DFT results

Re migration along the Ti-terminated Ir(111)/TiN(111) coincidence interface, commensurate 16:13 interface supercell, rotated 13.9°, TiN strained 0.8%/0.8% by RPBE (remark: the same calculation in r2SCAN missed its lab check; an idealized interface; metastable, as the host can rebuild around the defect; not relaxed in its magnetic state) => vacancy-mediated migration barrier of substitutional Re on Ir sites along [-101], as an Re–vacancy pair 3.22 eV, vacancy-mediated migration barrier of substitutional Re on Ir sites along [1-21], as an Re–vacancy pair 3.22 eV